Simulation summary

P-6m2 MoP(10-10) on P42/nmc ZrO2(001)
functional: r2SCAN+rVV10
shortest film–substrate distance: 1.65 angstrom
interface dipole barrier: 0.77 eV

amorphous Al₂O₃ with an IrSi metal gate
functional: r²SCAN
remark: a learned potential made the glass; this method failed a lab check: effective work function on HfO₂
effective metal work function: 4.390 eV

P3121 Te(10-10) on R-3m NaTmS2(10-14)
functional: r2SCAN+rVV10
interfacial work of separation: 0.32 J m-2
shortest film–substrate distance: 3.13 angstrom
interface dipole barrier: 0.07 eV

Pt₆Si₅ (001) [P2₁/m]/CaMg₂Sb₂ (0001) [P3̄m1]
functional: r2SCAN+rVV10
remark: this method failed a lab check: work of separation
interfacial work of separation: 1.67 J m-2

TiSb₂ (112) [I4/mcm] contact to BaNiO₃ (101̄0) [P6₃/mmc]
functional: r2SCAN+rVV10 with HSE06 band edges
remark: this method failed a lab check: a barrier's change between two metals on one substrate
Ec − EF at the interface: 0.79 eV
EF − Ev at the interface: 2.40 eV

Pt(001) on Ta3N5(110) (pseudobrookite structure)
functional: r2SCAN+rVV10
remark: this method failed its lab check
interfacial work of separation: 2.12 J m-2
work of adhesion Wad (at most 2γ_metal): 2.12 J m-2
wetting angle: 99 °

Ti₂Ga contact to InAlAs₂ (001)
functional: r2SCAN with HSE06 band edges
remark: this method failed its lab check
Ec − EF at the interface: 0.45 eV
EF − Ev at the interface: 0.91 eV

Sn(100) on B-ended W2B(001) (CuAl2 structure)
functional: r2SCAN+rVV10
interfacial work of separation: 1.60 J m-2
work of adhesion Wad (at most 2γ_metal): 1.19 J m-2
wetting angle: 0 °
interface distance d_int: 1.99 angstrom

F_i at the C54-TiSi₂(111)/Si(001) interface, impurity sheet density 1.12×10¹⁴ cm⁻²
functional: HSE06
remark: another sort of site lies lower; an idealized interface; the same calculation in r2SCAN failed its lab check
n-type SBH: 0.52 eV
Schottky barrier height for holes: 0.63 eV

YGa₂ contact to CdS (0001̄)
functional: r²SCAN
interfacial energy γ: -1.89 J m-2

WSi₂(110)/Si(001) interface with C substituted for Si, impurity sheet density 1.12×10¹⁴ cm⁻²
functional: r²SCAN
remark: another sort of site lies lower; an idealized interface; this method failed its lab check
n-type SBH: 0.57 eV
Schottky barrier height for holes: 0.21 eV

Cr₃Si contact to AlGaN₂ (0001̄)
functional: r²SCAN
interfacial energy γ: 2.32 J m-2